DFT results

Within PET-MAD-S 1.6 (machine-learned potential), orthorhombic ScNbH2 [No. 47] is found to have a lowest q = 0 optical phonon frequency ν_opt (minus sign if imaginary) of 190.3 cm^-1.